DFT results

chalcopyrite MgSnAs2(110) by r²SCAN → r2SCAN molecular adsorption energy of CH4 -0.14 eV
YInSe3 in Cmc2_1 by r2SCAN+rVV10 → exfoliation energy per unit area 15.7 meV/Å²
Cd2InBi5(11-2) in Cm by RPBE → γ_surf 0.17 J/m2
calcite-type aluminum orthoborate, start: r²SCAN by GW (G₀W₀@r2SCAN) → calculated energy band gap 9.47 eV
ZrRuSi(20-21) in P-62m by GGA-PBEsol → γ_surf 2.37 J/m2
AgMg15Si16O48 in Cmm2 by r²SCAN → incompressibility 221 GPa
YAlO3 (yttrium orthoaluminate) in P6_3cm, nonmagnetic calculation by r2SCAN+rVV10 → E_form -3.60 eV atom⁻¹ [measured: YAlO3 (perovskite, Pnma): formation enthalpy -1813.4 kJ/mol, or -3.7589 eV/atom (298 K)]
ordered Hg0.25Cd0.75Te in P-43m by the study of doping limits (r2SCAN+rVV10, against HSE06's band edges) → n-type doping limit below the conduction band minimum -0.129 eV, p-type Fermi-level pinning energy above the valence-band maximum -0.15 eV
orthorhombic bismuth(III) selenide by the study of doping limits (r2SCAN+rVV10, against HSE06's band edges) → n-type doping limit below the conduction band minimum 0.05 eV, p-type Fermi-level pinning energy above the valence-band maximum 0.21 eV
SrSi4O9 in P321 by r²SCAN → incompressibility 120 GPa
Sn2O3 (tin sesquioxide) in P2_1/c by HSE → calculated smallest direct band-gap energy Eg,dir 2.62 eV, calculated band-gap energy (incl. SOC) 2.48 eV
ordered Ba0.2Sr0.8O in R-3m by HSE → calculated smallest direct band-gap energy Eg,dir 4.23 eV, calculated band-gap energy (incl. SOC) 4.18 eV